| crystal | case | method | remark | result |
|---|---|---|---|---|
| gas-phase reaction SiH3(tBu) → SiH2 + isobutane | - | transition-state theory on r2SCAN-D4//PBE0-D3(BJ) | not checked against measurements | log10 of the first-order rate coefficient at the high-pressure limit, in s⁻¹, at 200 °C -15.5; log10 of the first-order rate coefficient at the high-pressure limit, in s⁻¹, at 300 °C -10.3; log10 of the first-order rate coefficient at the high-pressure limit, in s⁻¹, at 400 °C -6.7 |
| fluorinated (110) surface of rutile SnO2 bearing 9.3 F atoms per nm² | reaction SnCl3* + F* + HCl(g) → SnCl4* + HF(g) at a top Sn atom (originally bonded to 5 O and 1 F), in-plane supercell area: 1.29 nm2 | rev-vdW-DF2//r2SCAN+rVV10 | not checked against measurements; a state may be metastable; sensitive to the slab's thickness; the last uptake includes an O atom's return to its site | energy of reaction for ligand uptake 0.53 eV |
| single gas-phase pair of neutral K and Co atoms | lowest-energy electronic solution found, vs. two non-interacting atoms | scalar-relativistic r2SCAN | not checked against measurements; r2SCAN's free Co atom has a configuration that isn't the lowest in CCSD(T) | interatomic potential at 2.4 Å -1.018 eV |
| CH3-functionalized a-SiO2 with 4.1 Si-CH3 sites per nm² | O atom (in O2; bonded to O, and to C of the surface) of reacted O3 (split into CH3O (with CH3 from the slab, with no bond to the surface) and O2 (on C and Si)), θ = 0.69 nm⁻² | r2SCAN ΔSCF on r2SCAN+rVV10 geometries | its lab check passed, but had no case like this; one small patch, and a learned potential made the glass; other products may be lower | initial-state contribution to the O 1s core-level shift relative to the substrate peak 1.56 eV |
| hydrolysis of the Si–O bond in Si(OH)3-OTi(OH)3 (titanium silicate cluster model) by water in aqueous solution | microsolvated by 3 additional waters, in pure water, associative channel | ωB97M-V/SMD//B3LYP-D4 | this method missed its lab check; in ωB97M-V/SMD it lies below a neighboring minimum, so is no barrier from that side; includes the metal's uptake of water; the metal may hold too few waters; forms with a further bridge, which can be much lower, were left out | Gibbs free energy of the first transition state (Si-O bond formation and H transfer) relative to the separated reactants at 25 °C 58.1 kJ mol⁻¹; G(TS2) − G(separated reactants) for the Si–O bond-breaking step at 25 °C 64.4 kJ mol⁻¹ |
| 4H-SiC(0001), with one H on each top Si atom | O atom (in OH; bonded to H, and to Si of the surface; donating an H bond to O) of reacted O3 (split into OH (with H from the slab, on Si) and HO2 (with H from the slab, on Si)), coverage 1.02 per nm² | HSE06 ΔSCF on r2SCAN+rVV10 geometries | not checked against measurements; other products may be lower | O 1s binding energy minus that of O bonded to O in gaseous O3 -4.89 eV |
| gas-phase dissociation TiCl2(OMe)2 → TiCl(OMe)2 + Cl | - | PBE0-D3(BJ)//ωB97X-D3(BJ) | not checked against measurements | D_0 4.10 eV |
| amorphous SiOCN (hydrogen content 11 at.%, cell composition Si40O40N18C10H14) | reaction Si-O + H2 → Si-H + H-O of one molecule with one Si-O bond, for one 1.67 Å Si–O bond selected for low transition-state energy, attacked Si coordinated by 3 O and 1 C, leaving O by 2 Si, Si–O–Si angle 158° | r2SCAN on r2SCAN+rVV10 geometries | the same calculation in r2SCAN+rVV10 missed its lab check on reaction energies; the glass is a bond-switching model | net reaction energy E_rxn (reference: molecule in vacuum and empty glass matrix, negative values favorable) 1.02 eV |
| amorphous Al2O3 with 7.2 OH/nm² | reaction Mo(C6H6)2 → Mo(C6H6)* + C6H6 at a full inhibitor layer of aniline (bound by aniline + OH* → C6H6N* + H2O; 4.5 per nm²), less one molecule per cell,, 1.11 nm² periodic slab model | HSE06-D3(BJ)//r2SCAN+rVV10 | not checked against measurements; a structure isn't fully relaxed; from a constrained structure, not a true saddle; one patch of a glass that a learned potential made; the constraint may raise the top; the slab has a lower form | saddle-point energy relative to the isolated reactants 4.26 eV; ΔETS = ETS(with inhibitor) − ETS(without inhibitor), best site on each surface 3.45 eV |
| gas-phase dissociative ionization e⁻ + SiMeCl2 → SiMeCl + Cl⁺ + 2 e⁻ | - | r2SCAN-D4//ωB97X-D3(BJ) | not checked against measurements | thermochemical threshold at 0 K 16.70 eV |
| clean (100)-oriented TiN surface | C atom (bonded to 3 H and N; one of 2 alike) of intact adsorbed 1,3-dimethylimidazol-2-ylidene, θ = 0.86 nm⁻² | RPBE ΔSCF on r2SCAN+rVV10 geometries | its lab check passed, but had no case like this; the hole is probably overscreened in this small cell | carbon 1s electron binding energy below the Fermi level after calibration against a single experimental peak 287.49 eV |
| S substituting for Si at the coincidence interface of tetragonal WSi2(110) with Si-terminated 3C-SiC(111) | one solute atom per 0.71 nm², with SiC strained -1.7% and -2.5% to fit a 4:9 surface-cell match at 0.2° rotation | DFT (r2SCAN) | not checked against measurements; an idealized interface, with no sites tried inside the SiC; includes a transfer of charge that parted faces wouldn't have | ΔE_seg (substitutional site in bulk WSi2 → SiC fracture surface, < 0 if bound) -3.69 eV |